Calculated properties

Co_i in amorphous Al3O3N, defect charge +2, energetically preferred site of each cell, arithmetic mean over cells; r2SCAN meta-GGA (remark: this method missed its lab check; a learned potential made the glass); nearest-neighbour distance from Co 1.90 Å
baddeleyite (zirconia), vacancy–gallium defect pair (V_O–Ga_Zr), charge 0, spin 1/2, on the O site with 3 Zr at a mean 2.09 Å, about C1 symmetry, nucleus: O with 1 Ga at 2.01 Å and 2 Zr at 2.04 to 2.07 Å, 3.67 Å from the atom with the most spin; DD-PBE0 on HSE06 geometries (remark: this charge is never the stable one); isotropic hyperfine parameter a for ¹⁷O -20.9 MHz; anisotropic ¹⁷O hyperfine coupling constant b (A∥ = a + 2b) -3.63 MHz; ¹⁷O quadrupole coupling constant -1.41 MHz; site spin magnetisation (Voronoi-cell integration) 0.043 electrons
a bilayer of GaSe-type Ga2SeTe (Te-Ga-Ga-Se from the bottom) on ZrSe2 with its upper layer shifted 1/6 of the cell's long diagonal from AbC CaaC stacking, sites lettered from the bottom, anions in capitals, strained to a common lattice, AbC AbbA is at 1/3; r2SCAN+rVV10 (remark: not checked against measurements; rough, as the gap is nearly or fully closed); energy relative to AbC AbbA stacking 49.61 meV per unit cell; interlayer gap Δz between the interfacial atomic planes 3.672 Å; electrostatic potential difference (vacuum above minus vacuum below) -171.3 mV
Al(C2H5)F* dissociation into AlF* and C2H5* on the Al/Ru-terminated RuAl(110) surface; rev-vdW-DF2 (remark: this method puts whole depositions too far uphill); ΔrE for separately adsorbed species -0.38 eV
amorphous In-Ga oxide (In:Ga = 1:2), Ga atom (bonded to 5 O; 3.67 Å from the defect) at interstitial H (charge -1; as a hydroxyl; nearest metals Ga at 2.3 Å, In at 2.5 Å, In at 2.5 Å, In at 2.8 Å and Ga at 3.1 Å); HSE06 on r2SCAN geometries (remark: such values missed their lab check; a learned potential made the glass; metals trap two of the electrons, and in HSE06 such forms are almost never as stable as charge +1; includes a lasting rearrangement of the glass); ⁷¹Ga quadrupolar coupling constant C_Q 11.0 MHz
HfO2 (space group Pca21), Ir on Hf's site; DD-RSH-CAM (remark: spin-orbit coupling matters here, and is left out; less sure for a partly filled d or f shell; an unsure finite-size correction); (3−/5−) charge transition level above the VBM 5.70 eV; (3−/5−) charge transition level below the CBM 1.43 eV
Mo (space group Im-3m), cleavage through a sheet of La on Mo sites in the (100) plane, 2.52 La per nm² or 1 per 4 primitive cells of the plane, neutral cell, cut between atomic planes 1.58 Å apart; PBEsol on rescaled r2SCAN geometries (remark: not checked against measurements; may be of another magnetic state); change in the work of rigid separation from the pure host value, per lanthanum atom -3.41 eV; σ_max of the rigid traction–separation curve (estimated at the r²SCAN peak position) 32.9 GPa; relative change in peak traction compared with the pure crystal, estimated at the r2SCAN peak opening -22.1 %
pristine bixbyite-type In2O3(111), surface O atom (bonded to 3 In, and to Si of the adsorbate; 0.2 Å above the adsorbate-free surface's top heavy atom) beside reacted SiH2Cl2 (split into ClH2Si (on O) and Cl (on In)), surface coverage 0.56 nm⁻²; r2SCAN on r2SCAN+rVV10 geometries (remark: other products may be lower); atoms-in-molecules (AIM) charge on O in the ground state -1.51 e; final-state Bader charge of O, including the core-hole charge -0.91 e
antipolar orthorhombic Pbca ZrO2 with an uncompensated oxygen-vacancy concentration of 1.56% of O sites, coherent with the polar phase's (001) plane at -2% biaxial strain, in its own energetically preferred orientation, Zr32O63 simulation cell; DFT (PBEsol) (remark: not checked against measurements); ΔE vs. polar Pca21 film -39.4 meV per formula unit
gaseous Sc(NH2)(NEtMe)2, name: amidobis(ethylmethylamido)scandium; ωB97X-D3(BJ); length of the shortest bond between central Sc and ligand N 1.994 Å; max. central atom-ligand distance d(Sc-N) 2.012 Å; smallest ∠(N–Sc–N) 117 °; widest angle at scandium between two Sc–N bonds 123 °
tetragonal P42/nmc HfO2 with Tm substituting 6.25% of the cation sites and charge-compensating vacancies on 1.56% of the O sites, fully relaxed Hf30Tm2O63 supercell, one special quasi-random structure; r2SCAN+rVV10 (remark: this method missed its lab check); total energy difference with respect to the polar Pca2_1 polymorph 42.2 meV per formula unit
Ru (ruthenium) (space group P63/mmc, No. 194), ordered substitutional alloy with Be occupying 1/16 of the Ru sites, cell formula Ru15Be, SG P-6m2, charge 0, tensile axis [0001], other σij = 0; r2SCAN meta-GGA (remark: run without spin, though a magnetic state lies lower at the highest stress); ΔV/V0 at 1% tensile strain 0.5 %; ΔV/V0 at 2.5% tensile strain 1.3 %; ΔV/V0 at 5% tensile strain 2.7 %; ΔV/V0 at 7.5% tensile strain 4.2 %; ΔV/V0 at 10% tensile strain 5.7 %; ΔV/V0 at 12.5% tensile strain 7.0 %
Si(100)-(2×1) surface with one NH2 and one H per dimer (all NH2 on the same side of the dimer row), etch step (*Si)2(*SiH)Si(NH2) + HBr(g) → (*Si)2(*SiH)SiBr + NH3(g) (HBr replacing NH2), 1.18 nm² surface cell; HSE06-D3(BJ)//r2SCAN+rVV10 (remark: not checked against measurements; a proton is already shared or passed in the adsorbed state); reactant adsorption energy (negative if bound) -1.13 eV
Si dangling bond (backed by two Si and one Ge) with B in place of the Si near the interface of HfO2/SiO2 on Si0.75Ge0.25(001) strained to Si, 0.5 Å into the Si0.75Ge0.25 from interface 1, its upper (001) face against SiO2; HSE06 hybrid DFT (remark: one site in one model; not checked against measurements); passivation reaction energy (negative if exothermic) exchanging atoms with α-rhombohedral B and Si (Fermi level at mid-gap of Si0.75Ge0.25) 0.74 eV
tetragonal HfSiO4 (hafnium silicate) (space group I41/amd, No. 141), phosphorus–boron defect pair (P_Si–B_Si), charge +1, spin 1/2, about Cs symmetry, nucleus: Si with 4 O at 1.62 to 1.63 Å, 3.22 Å from the atom with the most spin; r2SCAN on HSE06 geometries (remark: the isotropic part lacks core polarization); ²⁹Si Fermi contact term 1.40 MHz; axial spin-dipolar term b of the ²⁹Si A-tensor (A∥ = a_iso + 2b) -0.32 MHz
the reaction CH3C(CH2)CH3* → CH3C(CH2)CH2* + H* on Hf/N-terminated HfN(100); rev-vdW-DF2 (remark: not checked against measurements); ΔrE for separately adsorbed species -0.68 eV
the aqueous cleavage of the Ti-N bond of Ti(OH)3-NHTi(OH)3 (a cluster model of the oxidised surface of a nitride of Ti) by NH2OH (by its O), 3 further explicit waters, etchant at 1 mol/L, a path on which the metal first binds the new group; LC-ωPBE-D3(BJ)/SMD//B3LYP-D4 (remark: this method missed its lab check; includes the metal's uptake of water; the metal may hold too few waters; forms with a further bridge, which can be much lower, were left out); complexation free energy at 25 °C (reactant complex minus separated reactants) -28.6 kJ mol⁻¹; free energy of TS1 (Ti–O formation with H transfer) relative to the isolated reactants at 25 °C -15.5 kJ mol⁻¹; Gibbs free energy of the intermediate (bond intact, new non-water ligand on the metal) relative to the separated reactants at 25 °C -34.8 kJ mol⁻¹
Pd interstitial inside the layer of free-standing monolayer 2H-MoSe2; HSE06 hybrid DFT; ground-state charge for electron chemical potential at midgap 0.00 e; highest accessible stable charge state q 1 e; lower end of the range of stable charges -1 e
hydroxylated hexagonal La2O3(0001) (10.0 OH/nm²), surface O atom (bonded to 2 La, and to Ti of the adsorbate; level with the adsorbate-free surface's top heavy atom; one of 2 alike) beside the adsorbed product of the step O-H* + O-Ti(NMe2)3* → (O)2Ti(NMe2)2* + HNMe2 (earlier: Ti(NMe2)4 binds at O-H and loses NMe2 as HNMe2), surface coverage 0.83 nm⁻²; r2SCAN on r2SCAN+rVV10 geometries (remark: one of several forms of this termination; the surface is metastable, as it has a lower form; the product may have lower forms); atoms-in-molecules (AIM) charge on O in the ground state -1.22 e
SiO2/Si0.75Ge0.25(001) strained to Si, Ge atom (bonded to 3 Si at 2.42 to 2.59 Å and 1 Ge at 2.43 Å; 3.6 Å from the defect's centre; 6.5 Å into the Si0.75Ge0.25 from the other interface) at a Si vacancy (charge -1; spin moment 1 μB; 8.9 Å into the Si0.75Ge0.25 from the interface) in a stack; r2SCAN ΔSCF on HSE06 geometries (remark: atoms' shifts narrowly missed their lab check; one small model of the interface; the alloy is an ordered stand-in; the mean of any spin-split line); Ge 2p BE shift vs. the same atom without the defect -0.54 eV
a-In–Ga–Zn–O with cation ratio In:Ga:Zn = 3:1:1, O atom (bonded to 1 Ga and 2 Zn; 3.18 Å from the defect) at an O vacancy with one H 2.2 Å away (charge -1; as H on metal; the missing O was bonded to 2 In and 1 Zn; the metals nearest to the vacant site are In at 1.6 Å, Zn at 1.7 Å, In at 2.4 Å, Ga at 3.3 Å and In at 3.5 Å); r2SCAN meta-GGA (remark: not checked against measurements; a learned potential made the glass; it may ionize in a larger cell; metals trap two of the electrons, and in HSE06 such forms are almost never as stable as charge +1; without the cell's charged background, about 0.2 eV higher per unit of positive charge; with the core hole its sign may differ); initial-state contribution to the O 1s binding energy shift from the average over O atoms in the defect-free film -0.24 eV; O 1s binding energy shift in the initial-state approximation, relative to the same atom without the defect -0.13 eV
cubic Mo3Si (trimolybdenum silicide) (space group Pm-3n, No. 223), interstitial phosphorus atom (P_i), alternative low-energy site, P coordinated by 5 Mo and 2 Si, 1.22 Å from the nearest ideal Mo position, with host Mo displaced off-lattice; r2SCAN meta-GGA (remark: rough, from a coarse k-mesh); V_rel 19.0 Å^3
6-layer WS2 with AbA CaC AbA CaC AbA BcB stacking, stacking listed bottom to top, anions in uppercase; DFT-LDA (remark: not checked against measurements); perpendicular separation of neighbouring atomic planes across the gap between layers 1 and 2 from the bottom 2.936 Å; perpendicular separation of neighbouring atomic planes across the gap between layers 2 and 3 from the bottom 2.942 Å; perpendicular separation of neighbouring atomic planes across the gap between layers 3 and 4 from the bottom 2.944 Å; perpendicular separation of neighbouring atomic planes across the gap between layers 4 and 5 from the bottom 2.942 Å; perpendicular separation of neighbouring atomic planes across the gap between layers 5 and 6 from the bottom 2.934 Å
oxygen interstitial near the heterointerface of an amorphous HfO2 film on amorphous In3GaZn2O8, 0.5 Å into the amorphous In3GaZn2O8 from interface 2, bonded to 1 Hf + 1 O + 2 Zn at charge 0, bonded to 2 Hf + 1 Zn at charge -2, Fermi level at the VBM of amorphous In3GaZn2O8, against O2 molecules; r2SCAN meta-GGA (remark: one site in one model; not checked against measurements); formation energy for a defect charge of 0 0.69 eV
beta-Ga2O3 (space group C2/m), Se on O's site, on the O site with 3 Ga neighbours at a mean 1.91 Å, net spin 1 μB at charge +3 and 0 μB at charge +2; HSE06 hybrid DFT (remark: one charge is never the lowest (negative U)); (3+/2+) charge transition level above the VBM 0.78 eV; (3+/2+) charge transition level below the CBM 3.43 eV
HfZrO4 (space group Pc), Y on Hf's site, polar orthorhombic phase, Hf and Zr in alternate (001) planes, charge +1, spin 1, about C1 symmetry, nucleus: Zr with 7 O at 2.06 to 2.24 Å, 4.21 Å from the atom with the most spin; PBEsol on HSE06 geometries (remark: a lower, rearranged state exists; the defect's images may have set the spin's place); e²qQ/h (⁹¹Zr) 31.9 MHz; site spin magnetisation (Voronoi-cell integration) -0.014 electrons
ZrSi2 (space group Cmcm), free-standing 0.42 nm diameter [100] nanowire, 3 atoms per repeat, as ZrSi2; r2SCAN meta-GGA (remark: magnetic here, unlike the bulk, perhaps spuriously); average relaxation-induced bond strain with respect to the ideal as-cut geometry -8.9 %; maximum internuclear distance across the wire 2.7 Å
gaseous RuEt(CO), name: carbonyl(ethyl)ruthenium; binary-encounter-Bethe (BEB) theory on Hartree-Fock orbitals with an ωB97M-V threshold (remark: not checked against measurements); total ionization cross section at an incident electron energy of 8 eV 0.0608 Å²
Si3N4 on polar Al0.25Ga0.75N surfaces, Ga atom (bonded to 1 H at 1.86 Å and 4 N at 1.97 to 2.02 Å; bonded to the added H; 5.8 Å into the Al0.25Ga0.75N from the interface at the metal face (0001) of Al0.25Ga0.75N) at interstitial H (charge -1; 5.1 Å into the Al0.25Ga0.75N from the interface at the metal face (0001) of Al0.25Ga0.75N) in a stack; HSE06 hybrid DFT (remark: one small model of the interface); q_IAO(Ga) in the ground state 0.82 e
TiN(100) (clean surface), C atom (bonded to 3 H and N; one of 2 alike) of intact adsorbed SiH3(NMe2), surface coverage 0.86 nm⁻²; RPBE ΔSCF on r2SCAN+rVV10 geometries (remark: not checked against measurements; the hole is probably overscreened in this small cell); core-level C 1s binding-energy shift (relative to C bonded to 3 H and N in gaseous SiH3(NMe2), after adding the adsorbate-free surface's work function) -2.25 eV
bare anatase TiO2(101), Si atom (in Cl3Si; bonded to 3 Cl, and to O of the surface) of reacted SiCl4 (split into Cl3Si (on O and Ti) and Cl (on Ti)), coverage 0.86 per nm²; HSE06 ΔSCF on r2SCAN+rVV10 geometries (remark: its lab check passed, but had no case like this; other products may be lower); Si 2p3/2 core-level binding energy (CLBE, from the surface's pre-adsorption vacuum level, aligned to one measured peak) 108.98 eV
w-AlN with 12.5% of the cation sites occupied by Mg and 12.5% by Zr (dopants in every other c-plane only), zero stress, Al36Mg6Zr6N48 supercell, lowest-energy unconstrained polarization switching path found for 48 formula units; DFT (PBEsol) (remark: not checked against measurements); ferroelectric switching energy barrier 70.5 meV per formula unit